Calculations on gaseous ZrC14H28O5 in the saturated vapor over solid Zr2(acac)2(OiPr)6 (molecular crystal, space group P-1, 1 formula unit per primitive cell) with rev-vdW-DF2 (remark: this method missed its lab check on differences between like compounds; melting and decomposition are ignored; this method overstates metal-organics' vapor pressures, on average over tenfold; the volume may be wrong, to judge by measurements; this functional's sublimation energies depend on the pseudopotentials) yield a mole fraction at T(P_vap = 1 Torr) of 0.0029.

Calculations on Al in place of one Sc atom 4.9 Å below the Al/Sc-terminated Al3Sc(111) surface with r2SCAN+rVV10 on rescaled rev-vdW-DF2 geometries (remark: the same calculation in rev-vdW-DF2 missed its lab check on pure metals) yield a substitution energy E_sub (Al on the Sc site, elemental solid reference states) of 2.80 eV.

Calculations on the surface reaction PO(ads) → O(ads) + P(ads) on Ru(10-15) with harmonic transition-state theory on r2SCAN+rVV10//rev-vdW-DF2 (remark: the same calculation in rev-vdW-DF2 missed its lab check on barriers) yield a base-10 logarithm of the forward reaction rate constant in s⁻¹ at 200 °C of 6.3, a base-10 logarithm of the forward reaction rate constant in s⁻¹ at 300 °C of 7.4, a base-10 logarithm of the forward reaction rate constant in s⁻¹ at 400 °C of 8.2 and a log10 of the reverse rate constant in s⁻¹ at 300 °C, per site at unit coverages of -1.3.

With r2SCAN+rVV10, we obtain for an unsupported (001) nanosheet comprising 8 cationic layers of orthorhombic Pca21-Hf0.5Zr0.5O2 (polar c axis, alternating Hf/Zr planes, (1×2) surface cell, 1 O²⁻ added to the positive face and as many removed from the negative face per 53 Å²) (remark: not checked against measurements) an effective coordination number in cation layer 1, counted from the positively polarized surface of 4.8, an effective coordination number in cation layer 2, counted from the positively polarized surface of 6.6, an effective coordination number in cation layer 3, counted from the positively polarized surface of 6.9, an effective coordination number in cation layer 4, counted from the positively polarized surface of 6.8, an effective coordination number in cation layer 5, counted from the positively polarized surface of 6.8 and an effective coordination number in cation layer 6, counted from the positively polarized surface of 6.8.